transition-state theory on RPBE//r2SCAN+rVV10 run on α-cristobalite SiO2(101) with 4.9 Q3 silanols per nm², etch step (*O)3Si(OH) + HF(g) + NH3(g) → (*O)3SiF + H2O(g) + NH3(g) (HF replacing OH, with NH3 as the proton's relay), surface unit cell of 1.63 nm² (remark: r2SCAN+rVV10 missed its lab check on barriers; a higher saddle may lie on the way; other bonds change too; the saddle covers only a later part of the step) finished: log10 of the rate constant of crossing the barrier in s⁻¹ (from the adsorbed state, 25 °C) = -6.0, log10 of the rate constant of crossing the barrier in s⁻¹ (from the adsorbed state, 250 °C) = 2.6, log10 of the rate constant of crossing the barrier in s⁻¹ (from the adsorbed state, 600 °C) = 7.2